MEAM (force field) run on Ti3Pd5 in P4/mmm, (001) biaxial strain, ε = -1.5% finished: volume = 15.1 Å³ per atom
PET-OMat-S (machine-learned potential) run on MAX-phase Zr2InN, (0001) plane strained biaxially by +1.5%, remaining dimensions unchanged finished: energy relative to the unstrained cell = 7.059 meV/atom, mean in-plane stress, positive in tension = 4.068 GPa
MACE-MPA-0 (machine-learned potential) run on Ba3Sr3As4P2 in P-62m finished: elastic constant C44 = 24.21 GPa, Poisson's ratio (Hill average) = 0.274, longitudinal speed of sound in a polycrystal = 3.673 km/s, transverse speed of sound in a polycrystal = 2.050 km/s, elastic Debye temperature = 212.1 K
PBEsol run on Li2CdI4 in C2/m finished: static permittivity = 8.5
optB88-vdW run on Hf3MoN4 in I4/mmm (remark: doubtful: it includes the strain energy of another functional's geometry) finished: energy of formation = -1.68 eV per atom
PBEsol run on KAlH2 in Cmcm (remark: without LO-TO splitting) finished: top optical phonon = 1596 cm⁻¹
PET-OMat-S (machine-learned potential) run on Ca2RhCuGa in Imm2, at 0.5 gigapascals (remark: without LO-TO splitting) finished: top optical phonon = 221 cm⁻¹
PBEsol run on Ca2AuO2Cl in R-3m finished: lowest optical phonon at the zone centre (negative if imaginary) = 75.90 cm⁻¹, mean electronic relative permittivity = 4.232, mean lattice thermal conductivity at 300 K = 4.042 W/(m K), lattice thermal conductivity across the c axis at 300 K = 4.574 W/(m K), lattice thermal conductivity along the c axis at 300 K = 2.978 W/(m K), mean lattice thermal conductivity at 300 K with a single isotope of each element = 4.082 W/(m K)
PET-OMat-S (machine-learned potential) run on HgAl2SeTe3 in P1 finished: shear modulus (Hill average) = 16.82 GPa, Young's modulus (Hill average) = 41.93 GPa, Poisson's ratio (Hill average) = 0.246, longitudinal speed of sound in a polycrystal = 3.072 km/s, transverse speed of sound in a polycrystal = 1.783 km/s, elastic Debye temperature = 185.3 K
PBEsol run on InGa3As4 in P3m1 finished: volume = 24.0 Å³ per atom
PBEsol run on MgCd4ZnSe6 in P3m1 (remark: doubtful) finished: mean electronic relative permittivity = 7.078, mean lattice thermal conductivity at 300 K = 4.289 W/(m K), lattice thermal conductivity across the c axis at 300 K = 4.703 W/(m K), lattice thermal conductivity along the c axis at 300 K = 3.461 W/(m K), mean lattice thermal conductivity at 300 K with a single isotope of each element = 4.374 W/(m K)
PET-OMAD-S (machine-learned potential) run on TiSi3O8 in P2/m finished: volume = 8.5 Å³ per atom